wz-GaN with a cation-site Sc concentration of 25%, film orientation (0001), +3% biaxial strain, Ga36Sc12N48 simulation cell, one quasi-random structure
functional: r2SCAN+rVV10
remark: not checked against measurements
static dielectric constant perpendicular to c at fixed strain: 11.24
clamped static relative permittivity along the c axis: 14.42

wurtzite AlN with 8.33% Zn and 8.33% Ge on the cation sublattice, σ = 0, single SQS configuration, Al40Zn4Ge4N48
functional: DFT-HSE06
static dielectric constant perpendicular to c at fixed strain: 8.13
clamped static relative permittivity along the c axis: 9.55